Calculated properties

[DFT (LDA)] ZrSeTe, sheet, two layers, parallel, Se over Zr (remark: doubtful): work function = 5.1 eV
[PBE+D3(BJ)] indium sesquitelluride (In₂Te₃), 2D sheet, two monolayers in the same orientation, tellurium above indium: work function = 5.3 eV
[DFT (LDA)] vanadium(IV) sulfide (VS₂), 2D sheet (remark: doubtful): work function = 6.2 eV
[PBE+D3(BJ)] InSbTe₃, 2D sheet, two monolayers in the same orientation, tellurium above antimony (remark: doubtful): work function = 4.6 eV
[DFT (PBE)] NbSSe, 2D sheet (remark: doubtful): work function = 5.8 eV
[DFT (LDA)] zirconium(IV) telluride (ZrTe₂), 2D sheet, bilayer, parallel stacking, Te above subsurface Te: work function = 5.2 eV
[DFT (LDA)] tantalum disulphide (TaS₂), 2D sheet, double layer, interlayer rotation 180°, S–S eclipsed across the interface: work function = 5.3 eV
[rev-vdW-DF2] CdSiSeTe2, sheet, two layers, parallel, Te over Si (remark: doubtful): work function = 4.8 eV
[DFT (LDA)] iridium(IV) oxide (IrO₂), 2D sheet, bilayer, parallel stacking, O above subsurface O: work function = 6.6 eV
[rVV10] ScGe2SbS5, sheet, two layers, parallel, S over S (remark: doubtful): work function = 6.7 eV
[DFT (LDA)] vanadium(IV) telluride (VTe₂), 2D sheet: work function = 5.2 eV
[DFT (LDA)] YInCl2, sheet (remark: doubtful): work function = 4.8 eV